First-principles data

PBE predicts that LuScTaNbO8 [P2] (remark: doubtful: it includes the strain energy of another functional's geometry) has a mixing enthalpy with respect to P2 Lu2TaNbO8 and P2 Sc2TaNbO8 of 7.281 meV atom⁻¹.